Calculated properties

Within r²SCAN, Rh$_{3}$ZrHf$_{2}$ (P$\bar{3}$m1) is found to have a width of hyperbolic range of 0.00 eV and a mean interband ε2 from 800 to 2500 nm of 45.
BaAu4Ga4 (P42/nmc) was studied in r²SCAN, where its width of hyperbolic range equals 0.00 eV and its mean interband ε2 from 800 to 2500 nm equals 50.
Y$_{8}$As$_{3}$PS$_{4}$ (R$\bar{3}$m) was studied in r²SCAN, where its width of hyperbolic range equals 0.00 eV and its mean interband ε2 from 800 to 2500 nm equals 1.8.
Within r²SCAN, AgNi$_{4}$Sc$_{5}$ (P4/mmm) is found to have a width of hyperbolic range of 0.00 eV and a mean interband ε2 from 800 to 2500 nm of 13.
Within r²SCAN, GaNi$_{9}$Ti$_{2}$ (P4/mmm) is found to have a width of hyperbolic range of 0.00 eV and a mean interband ε2 from 800 to 2500 nm of 46.
Within r²SCAN, SnCd$_{2}$Li$_{4}$ (R$\bar{3}$m) is found to have a width of hyperbolic range of 0.00 eV and a mean interband ε2 from 800 to 2500 nm of 26.
Within r²SCAN, Ba2MgPt4Ge3 (P-4m2) is found to have a width of hyperbolic range of 0.00 eV and a mean interband ε2 from 800 to 2500 nm of 29.
Within r²SCAN, Ga$_{2}$CuMgSr (Imm2) is found to have a width of hyperbolic range of 0.00 eV and a mean interband ε2 from 800 to 2500 nm of 24.
Sn$_{2}$Au$_{4}$MgLa (R$\bar{3}$m) was studied in r²SCAN, where its width of hyperbolic range equals 0.00 eV and its mean interband ε2 from 800 to 2500 nm equals 56.
Within r²SCAN, IrRh$_{14}$Mg (P4/mmm) is found to have a width of hyperbolic range of 0.00 eV and a mean interband ε2 from 800 to 2500 nm of 90.
Within r²SCAN, Cu$_{6}$YGe$_{2}$ (P4/mmm) is found to have a width of hyperbolic range of 0.00 eV and a mean interband ε2 from 800 to 2500 nm of 34.
Within r²SCAN, PbPd$_{2}$Sr$_{2}$ (C2/c) is found to have a width of hyperbolic range of 0.00 eV and a mean interband ε2 from 800 to 2500 nm of 28.